r²SCAN predicts that K3As7 in R3 has a mean atomic volume of 35.8 A^3/atom.
r2SCAN+U gives NiCr2GeO6 in R3 a shear modulus μ of 121 GPa and an E-modulus of 308 GPa.